| Crystal | Symmetry | System | Functional | Remark | Result |
|---|---|---|---|---|---|
| InH2 + I⁻ channel of DEA to gaseous InH2I | - | - | CCSD(T)//ωB97X-D3(BJ) | not checked against measurements | thermodynamic threshold (T = 0 K) 0.09 eV |
| RuAl | Pm-3m | step along [001] on the (110) surface, unreconstructed, one layer high, from the vicinal (430) surface with terraces 14.7 Å wide, second lowest-energy edge termination in PBEsol at midway chemical potentials, whose least coordinated atom is Ru with 8 neighbours, with 0.5 fewer Al atoms per period than the crystal and its terraces would have | r2SCAN+rVV10 on rescaled PBEsol geometries | this method missed its lab check; run without spin, though a magnetic state lies lower; the unreconstructed terrace may be unstable against steps | step-edge formation energy per repeat (Δμ at the centre of the window between the elemental limits) 1305 meV; step formation energy β per unit length (chemical potentials halfway between the elemental limits) 437.9 meV/Å; step energy per repeat unit under Ru-rich conditions (Δμ_Ru = 0 relative to elemental Ru) 955 meV; step energy per repeat unit under Al-rich conditions (Δμ_Al = 0 relative to elemental Al) 1655 meV |
| non-crystalline In–Ga–Zn oxide with [In]:[Ga]:[Zn] = 4:1:1 | - | O atom (bonded to 3 In; 3.03 Å from the defect) at an O vacancy holding two H (charge +2; as one H on metal and a hydroxyl; the missing O was bonded to 4 In; nearest metals In at 2.1 Å, In at 2.2 Å, In at 2.3 Å, In at 2.7 Å and In at 3.6 Å) | HSE06 on r2SCAN geometries | such values missed their lab check; a learned potential made the glass; includes a lasting rearrangement of the glass | ¹⁷O quadrupolar coupling constant C_Q 5.20 MHz |
| cobalt disilicide (CoSi2) | - | B step (close-packed, with a triangular microfacet) on the (111) surface, fluorite structure, unreconstructed, terraces terminated by a complete Si-Co-Si trilayer, single-layer step, from vicinal (553) with terrace width 14.1 Å, third most stable edge termination in PBEsol at mid-range chemical potentials, lowest-coordinated atom 4-fold Co, Si deficit of 1 per period relative to bulk plus terraces | GGA-PBEsol | - | step relaxation energy per period (unrelaxed minus relaxed) 139 meV; excess broken bonds over the flat terrace per repeat unit of the step edge (bond length ≤ 2.76 Å) 3.33; translational period parallel to the ledge 3.76 Å; ledge height 3.07 Å |
| amorphous form of In2O3 | - | O atom (of a hydroxyl; neighbours In at 2.14 Å (which has 6 O), In at 2.17 Å (6 O), In at 2.20 Å (5 O); H at 1.044 Å; 1.04 Å from the defect) at interstitial H (charge +1; as a hydroxyl; nearest metals In at 2.5 Å, In at 2.6 Å, In at 2.7 Å, In at 2.7 Å and In at 2.7 Å), 1 eV broadening, energies calibrated against the measured ZnO peak | r2SCAN with half a core hole | such values missed their lab check; a learned potential made the glass | rising-edge energy at 0.25 Mb in the O K-edge absorption spectrum 532.85 eV; centroid energy of the O K-edge absorption spectrum between 528 and 548 eV 540.37 eV; location of the 1st of 3 maxima in the O K-edge absorption cross-section 534.4 eV; energy of the 2nd of 3 maxima in the oxygen K-edge X-ray absorption spectrum 538.1 eV; E_peak (O K-edge absorption, peak 3 of 3) 542.2 eV |
| wolfram (W) | Im-3m, #229 | - | RPBE on rescaled r2SCAN geometries | not checked against measurements | bulk Sharvin conductance per unit area in the [1-1-1] direction at 300 K 0.862 ×10¹⁵ S/m² |
| Mo(110) + 10.7 Br/nm² (adsorbed on the bare surface) | - | simulation cell with a 0.84 nm² cross-section parallel to the surface | r2SCAN+rVV10 | from a provisional projection | initial mean ICOHP of intact Mo–Mo backbonds, surface Mo later bonded to 2 added Br -2.27 eV; final-state average ICOHP of the unbroken back bonds to Mo of surface Mo atoms having 2 added Br neighbors -2.07 eV |
| Ru(0001), with a quarter layer of O in hcp hollows (2×2) | - | H2 adsorbed, 1.01 nm² cell, gas at 10 Pa | transition-state theory on rev-vdW-DF2//r2SCAN+rVV10 | not checked against measurements | log10 of the equilibrium fractional coverage by the intact molecule at 250 °C, ignoring reactions -5.1 |
| clean surface of InGaZnO4 in the amorphous phase | - | Zn atom (bonded to 2 Cl, and to 2 O of the surface) of intact adsorbed ZnCl2, adsorbed at a surface density of 0.86 × 10¹⁴ per cm² | HSE06 ΔSCF on r2SCAN+rVV10 geometries | its lab check passed, but had no case like this; one small patch, and a learned potential made the glass | Zn 2p3/2 core-level shift with respect to the substrate line 1.22 eV |
| Al2NiSc | Cmcm, #63 | - | r²SCAN | - | cell parameter a 3.9922 Å; lattice parameter b 9.4967 Å; lattice parameter c 6.6563 Å |
| pair of neutral B and Pd atoms in vacuum | - | lowest state found, E(AB) − E(A) − E(B) | scalar-relativistic ωB97M-V | not checked against measurements | V(r = 0.4 Å) 902.1 eV; V(r = 0.45 Å) 653.8 eV; V(r = 0.5 Å) 486.5 eV; V(r = 0.6 Å) 282.5 eV; V(r = 0.7 Å) 164.7 eV; V(r = 0.8 Å) 92.83 eV |
| (0001) surface of fluorinated α-Al2O3, 15.3 F atoms/nm² | - | ligand transfer F* + Si(CH3)4 → CH3* + SiF(CH3)3, which hands CH3 to a top Al atom (originally bonded to 3 O and 3 F), simulation cell with a 1.37 nm² cross-section parallel to the surface | RPBE//r2SCAN+rVV10 | not checked against measurements; a surface atom is also pulled from its site; the product has a lower form | reaction energy at infinite separation of both reactants and products 1.74 eV; energy to desorb the gaseous product 0.04 eV |